First-principles data

PbSi5C5Sn (Pm), at the lattice parameters of GeSi5C5Sn
functional: PBE
computed energy gap: 0.00 eV

ordered Sn0.5Si0.5C (R3m)
functional: optB88-vdW
conduction-band effective mass: 0.32 m_e

bixbyite In2O3 (Ia-3)
functional: HSE06@PBE
computed energy gap: 2.50 eV
experiment: optical gap 3.75 eV (undoped)

beta-GaN, at the lattice parameters of AlN
functional: PBE0
computed energy gap: 4.15 eV
experiment: unstrained GaN (zincblende, F-43m): band gap 3.3 eV (0 K)

Al2CuRh (P4/mmm), under biaxial strain of -1% in the (001) plane
functional: PET-OMAD-S (machine-learned potential)
lowest Γ-point phonon frequency excluding acoustic modes (imaginary reported as negative): 133.3 1/cm

FeSe, sheet, -1.6% biaxial strain in its plane
functional: WC
remark: doubtful
computed energy gap: 0.00 eV

Bi2Te2Se, sheet
functional: PBE+D3
conduction-band effective mass: 0.09 m_e

ZnMg2STe2 (P3m1)
functional: LDA
computed energy gap: 0.37 eV